Simulation summary

Task: estimate the r2SCAN molecular dynamics result for the recoil ejection of Cl from the surface of Cl-modified Cu(100) (7.9 Cl nm⁻² added to the bare surface) (kick along the outward normal to the Cl atom, which has 4 Cl-Cu bonds to the surface and is outermost, 1.01 nm² cell at 0 K, one trajectory after a recoil of 3.582 eV).
Answer: kinetic energy of the chlorine atom's motion normal to the surface at 13.54 fs into the trajectory 2.98 eV, kinetic energy of the chlorine atom's motion normal to the surface at 25.32 fs into the trajectory 2.26 eV, kinetic energy of the chlorine atom's motion normal to the surface at 42.02 fs into the trajectory 1.53 eV, kinetic energy of the chlorine atom's motion normal to the surface at 62.39 fs into the trajectory 1.04 eV, kinetic energy of the chlorine atom's motion normal to the surface at 82.54 fs into the trajectory 0.78 eV and kinetic energy of the chlorine atom's motion normal to the surface at 109.22 fs into the trajectory 0.59 eV